Computed values

[r²SCAN+rVV10] Au2In2SeS3 (C2): mh* (12° from c) = 1.5 m_e, hole effective mass along [010] = 1.6 m_e, effective hole mass along a direction tilted 12° from the normal to the b–c plane = 2.5 m_e